Q: What does r2SCAN+rVV10 give for the etch step *PdCl + *Cl → PdCl2(g) (the Pd is an adatom, and takes Cl from the terrace) on Pd(111) with 1.0×10¹⁴ cm⁻² Cl adsorbed on the terrace (1.05 nm² surface cell) (remark: r2SCAN+rVV10's magnetism here may be an artefact)?
A: The r(Pd-Cl) at the TS, bond formed is 3.10 Å, the Pd–Cl separation at the saddle point (shortest of 3 bonds broken in the reaction) is 2.60 Å, the Pd–Cl separation at the saddle point (longest of 3 bonds broken in the reaction) is 4.69 Å and the lower bound on the barrier's imaginary frequency along the reaction coordinate at the transition state is 62 cm^-1.